First-principles data

Cr3Ge (space group Pm-3n), -4.5% biaxial strain in the (111) plane | HSE06 (remark: without LO-TO splitting) | highest-frequency Γ mode without LO–TO splitting: 379 1/cm
SrYAgS3 (space group Cmcm) | r2SCAN | ρ: 4.563 g/cm3 | mean NN distance: 2.624 angstrom | lattice parameter a: 4.043 angstrom | lattice constant b: 13.29 angstrom | c: 10.31 angstrom | average distance from the Ag site to its 4 nearest neighbors: 2.507 angstrom